We ran rev-vdW-DF2 on the band of the bend of CH bonded to two C and Hf (the 5th highest in wavenumber of 6 such; 2 modes per cell) at the reacting site after the step Si-H* + HfCp(NMe2)3 → Si-Hf(C5H5)(NMe2)2* + HNMe2 on Si(100)-(2×1)-H phase with all dimers doubly occupied as H–Si–Si–H (simulation cell of 1.2 nm²) (remark: the product may have lower forms) and found that its harmonic freq. (intensity-weighted avg.) is 876 cm^-1. We ran r2SCAN+rVV10 on the band of the Si-O stretch of O bonded to two Si (mixed with the O-Si stretch of SiH3 bonded to O; one mode per cell) at the reacting site after the step O-H* + SiH3(NiPr2) → O-SiH3* + HNiPr2 on (101)-oriented alpha-cristobalite SiO2 with 4.9 Q3 Si-OH surface sites per nm² (simulation cell of 1.6 nm²) (remark: such values missed their lab check in r2SCAN+rVV10; the product may have lower forms) and found that its harmonic frequency ω is 1153 cm^-1 and its harmonic frequency with H replaced by D is 1146 cm^-1.